DFT results

## Ca3Si2O7 (P21/c)
Meep, on r²SCAN with the gap of HSE06 results
193 nm extinction ratio as a wire-grid polarizer: 0.1 dB
TM transmittance of the wire-grid polarizer at 193 nm: 96 %

## Ba2V3O9H (P21/m, No. 11)
Meep, on r²SCAN+U with the gap of HSE06 results
193 nm extinction ratio as a wire-grid polarizer: 23.6 dB
TM transmittance of the wire-grid polarizer at 193 nm: 33 %

## In3SbTe2 (Immm, No. 71)
Meep, on r²SCAN+rVV10 results
193 nm extinction ratio as a wire-grid polarizer: 14.1 dB
TM transmittance of the wire-grid polarizer at 193 nm: 27 %

## SrInAs (P4/nmm)
Meep, on r²SCAN+rVV10 results
193 nm extinction ratio as a wire-grid polarizer: 13.0 dB
TM transmittance of the wire-grid polarizer at 193 nm: 26 %

## TaNiO4 (I41md, No. 109)
Meep, on r²SCAN with the gap of HSE06 results
193 nm extinction ratio as a wire-grid polarizer: 34.6 dB
TM transmittance of the wire-grid polarizer at 193 nm: 26 %

## Al8Mn4Lu (I4/mmm, No. 139)
Meep, on r²SCAN results
193 nm extinction ratio as a wire-grid polarizer: 17.7 dB
TM transmittance of the wire-grid polarizer at 193 nm: 34 %

## spinel Cr2CoO4 (Fd-3m, No. 227)
Meep, on r²SCAN+U with the gap of HSE06 results
193 nm extinction ratio as a wire-grid polarizer: 21.1 dB
TM transmittance of the wire-grid polarizer at 193 nm: 27 %

## SrNi2As2 (I4/mmm)
Meep, on r²SCAN results
193 nm extinction ratio as a wire-grid polarizer: 24.1 dB
TM transmittance of the wire-grid polarizer at 193 nm: 28 %

## Ni3Li2F8 (P4332, No. 212)
Meep, on r²SCAN+U with the gap of HSE06 results
193 nm extinction ratio as a wire-grid polarizer: 0.5 dB
TM transmittance of the wire-grid polarizer at 193 nm: 93 %

## Ni4Sr3Li3N4 (Immm, No. 71)
Meep, on r²SCAN results
193 nm extinction ratio as a wire-grid polarizer: 10.9 dB
TM transmittance of the wire-grid polarizer at 193 nm: 27 %

## SrBaO2 (R-3m, No. 166)
Meep, on r²SCAN with the gap of HSE06 results
193 nm extinction ratio as a wire-grid polarizer: 11.7 dB
TM transmittance of the wire-grid polarizer at 193 nm: 51 %

## CdAuLa (P-62m, No. 189), gap: HSE06, wavelength: 193, period: 100, width: 30, height: 150
Meep, on PBEsol results
193 nm extinction ratio as a wire-grid polarizer: 14.6 dB
TM transmittance of the wire-grid polarizer at 193 nm: 27 %

## GaZnAg2 (Imm2, No. 44)
Meep, on r²SCAN results
193 nm extinction ratio as a wire-grid polarizer: 6.8 dB
TM transmittance of the wire-grid polarizer at 193 nm: 21 %

## SnPd2Li (Fm-3m, No. 225)
Meep, on r²SCAN results
193 nm extinction ratio as a wire-grid polarizer: 15.9 dB
TM transmittance of the wire-grid polarizer at 193 nm: 26 %

## pyrite-type CuSe2
Meep, on r²SCAN results
193 nm extinction ratio as a wire-grid polarizer: 27.9 dB
TM transmittance of the wire-grid polarizer at 193 nm: 29 %

## AuPdCa3 (P21/c, No. 14)
Meep, on r²SCAN results
193 nm extinction ratio as a wire-grid polarizer: 10.1 dB
TM transmittance of the wire-grid polarizer at 193 nm: 22 %

## MgLa2O4 (Cmce, No. 64)
Meep, on r²SCAN with the gap of HSE06 results
193 nm extinction ratio as a wire-grid polarizer: 11.5 dB
TM transmittance of the wire-grid polarizer at 193 nm: 22 %

## V2CuO6 (P-1, No. 2)
Meep, on r²SCAN with the gap of HSE06 results
193 nm extinction ratio as a wire-grid polarizer: 42.1 dB
TM transmittance of the wire-grid polarizer at 193 nm: 26 %

## AlCuSeS (I212121, No. 24)
Meep, on r²SCAN with the gap of HSE06 results
193 nm extinction ratio as a wire-grid polarizer: 32.9 dB
TM transmittance of the wire-grid polarizer at 193 nm: 24 %

## tsumoite (BiTe)
Meep, on r²SCAN+D4 results
193 nm extinction ratio as a wire-grid polarizer: 8.4 dB
TM transmittance of the wire-grid polarizer at 193 nm: 23 %

## Cr5S8 (C2/m, No. 12)
Meep, on r²SCAN results
193 nm extinction ratio as a wire-grid polarizer: 16.6 dB
TM transmittance of the wire-grid polarizer at 193 nm: 26 %

## USe2Br2 (P-1)
Meep, on r²SCAN+rVV10 with the gap of HSE06 results
193 nm extinction ratio as a wire-grid polarizer: 29.9 dB
TM transmittance of the wire-grid polarizer at 193 nm: 25 %

## AuPdSe4 (P2/m, No. 10)
Meep, on r²SCAN results
193 nm extinction ratio as a wire-grid polarizer: 18.3 dB
TM transmittance of the wire-grid polarizer at 193 nm: 27 %

## RhCd2Pb (Fm-3m)
Meep, on r²SCAN results
193 nm extinction ratio as a wire-grid polarizer: 7.3 dB
TM transmittance of the wire-grid polarizer at 193 nm: 27 %